DFT results

LDA gives Al substituting for Sn (site 3 of 3) in Pb5Sn3S4Se4 (Pmm2) (1 in 6) (remark: doubtful: it includes the strain energy of another functional's geometry) a substitutional energy of -0.17 eV.
WC predicts that Br substituting for Se (site 3 of 3) in Sb2Se3 (P21/m) (1 in 24) (remark: doubtful: it includes the strain energy of another functional's geometry) has a substitutional energy of 0.15 eV.
mBEEF gives InSbTe4(010) surface (#12) (thickness t = 8.6 Å) a work function Φ of 5.17 eV.
SevenNet-l3i5 (machine-learned potential) predicts that Cd2SnSiP4 (#82) has a lowest optical phonon frequency at Γ (imaginary shown as negative) of 61.33 cm⁻¹.
rMS-RPBEl gives DyAg2In (Fm-3m) a ΔH_f of -0.33 eV atom⁻¹.
rev-vdW-DF2 gives Hf2ReS3Se2Te (#8) (remark: doubtful: the cell and its end members may not have kept one structure) an alloy formation enthalpy from the Cm parent compounds Hf3S3Se2Te and Re3S3Se2Te of -70.69 meV per atom.
r2SCAN50 predicts that Sr3CoC3N3 (#176) has a volume per atom of 17.2 Å3/atom.
PBEsol gives In substituting for Cd (site 4 of 4) in Cd4Hg2Se5Te (#156) (site fraction 1/16) a theoretical ε(lowest unoccupied) − ε(highest occupied) of 0.000 eV.